compound & space group & observed & functional & result \\
\hline
Sr$_{3}$V$_{2}$O$_{8}$ (strontium orthovanadate) & R-3m, No. 166 & - & DFT (r2SCAN) & spontaneous polarization P$_{s}$ 0.0 μC/cm² \\
Bi4Ti3O12 & Cc & Bi4Ti3O12 (ferroelectric monoclinic B1a1, Pc): spontaneous polarisation = 50 μC/cm² & DFT (r2SCAN) & spontaneous polarization P$_{s}$ 64.4 μC/cm²; upper bound on the polarization switching barrier 16.6 meV per atom; upper bound to the double-well depth of the polar distortion 6.3 meV per atom; upper bound on the ideal switching field 12.5 MV/cm; excess energy of the non-polar reference phase over the polar crystal 6.3 meV per atom \\
TaNbO$_{5}$ & Cc, No. 9 & - & DFT (r2SCAN) & spontaneous polarization P$_{s}$ 89.0 μC/cm²; upper bound on the polarization switching barrier 41.7 meV per atom; upper bound to the double-well depth of the polar distortion 6.3 meV per atom; upper bound on the ideal switching field 23.9 MV/cm; excess energy of the non-polar reference phase over the polar crystal 6.3 meV per atom \\
AuAsTe$_{2}$ & P2, No. 3 & - & r²SCAN+rVV10 & spontaneous polarization P$_{s}$ 2.4 μC/cm²; upper bound on the polarization switching barrier 1.2 meV per atom; upper bound to the double-well depth of the polar distortion 1.2 meV per atom; upper bound on the ideal switching field 4.2 MV/cm; excess energy of the non-polar reference phase over the polar crystal 1.2 meV per atom \\
SbO$_{2}$ (antimony tetroxide) & Pna2$_{1}$, No. 33 & - & DFT (r2SCAN) & spontaneous polarization P$_{s}$ 5.8 μC/cm²; upper bound on the polarization switching barrier 3.1 meV per atom; upper bound to the double-well depth of the polar distortion 3.1 meV per atom; upper bound on the ideal switching field 10.4 MV/cm; excess energy of the non-polar reference phase over the polar crystal 3.1 meV per atom \\
WMoS4 & P-6m2 & - & r²SCAN+rVV10 & spontaneous polarization P$_{s}$ 0.0 μC/cm² \\
Mn2HfSnO6 & R3 & - & r²SCAN+U & spontaneous polarization P$_{s}$ 55.9 μC/cm²; upper bound on the polarization switching barrier 30.3 meV per atom; upper bound to the double-well depth of the polar distortion 24.3 meV per atom; upper bound on the ideal switching field 23.1 MV/cm; excess energy of the non-polar reference phase over the polar crystal 24.3 meV per atom \\
Pb$_{3}$SnTe$_{4}$ & Pmn2$_{1}$, No. 31 & - & r²SCAN+rVV10 & spontaneous polarization P$_{s}$ 11.7 μC/cm²; upper bound on the polarization switching barrier 1.1 meV per atom; upper bound to the double-well depth of the polar distortion 1.1 meV per atom; upper bound on the ideal switching field 0.6 MV/cm; excess energy of the non-polar reference phase over the polar crystal 1.1 meV per atom \\
LaSc3(BO3)4 & C2/c & - & DFT (r2SCAN) & spontaneous polarization P$_{s}$ 0.0 μC/cm² \\
LaTaO4 & Cmc21 & - & DFT (r2SCAN) & spontaneous polarization P$_{s}$ 36.0 μC/cm²; upper bound on the polarization switching barrier 31.1 meV per atom; upper bound to the double-well depth of the polar distortion 31.1 meV per atom; upper bound on the ideal switching field 15.3 MV/cm; excess energy of the non-polar reference phase over the polar crystal 31.1 meV per atom \\
K$_{2}$CdPb & Cmcm, No. 63 & - & DFT (r2SCAN) & spontaneous polarization P$_{s}$ 0.0 μC/cm² \\
SrGa4O7 & Pmn21 & - & DFT (r2SCAN) & spontaneous polarization P$_{s}$ 84.1 μC/cm²; upper bound on the polarization switching barrier 42.5 meV per atom; upper bound to the double-well depth of the polar distortion -11.4 meV per atom; upper bound on the ideal switching field 19.2 MV/cm; excess energy of the non-polar reference phase over the polar crystal -11.4 meV per atom \\